DFT results

LAK on r²SCAN geometries run on amorphous In-Ga-Zn oxide (In:Ga:Zn = 2:1:1), O atom (bonded to 2 In and 1 Ga; 2.76 Å from the defect) at an O vacancy holding two H (charge +2; as one H on metal and a hydroxyl; the missing O was bonded to 2 Ga and 1 Zn; nearest metals Ga at 1.8 Å, Ga at 1.9 Å, Zn at 2.1 Å, Ga at 2.5 Å and Ga at 3.7 Å) (remark: such values missed their lab check; a learned potential made the glass) finished: ¹⁷O NMR quadrupolar coupling parameter C_Q = 5.24 MHz